Simulation summary

## substitutional nitrogen (N_O) near the interface in an amorphous SiO2-on-InGaZnO4 stack, both layers amorphous, d = 6.5 Å from interface 1 into a-InGaZnO4, first shell 1 Ga / 1 In / 1 Zn
HSE06 results
remark: one site in one model; a metastable level; the glass itself may hold the carrier; includes a wider rearrangement of the stack; not converged with the cell's size; an unsure charge correction; this method missed its lab check; includes rebonding
vertical level above valence band of amorphous InGaZnO4 (charge +2 to +3): -0.10 eV
relaxation energy after the vertical transition (charge +2 to +3): 2.35 eV
mass-weighted displacement ΔQ between the charge states (+3/+2): 39.5 amu^½ Å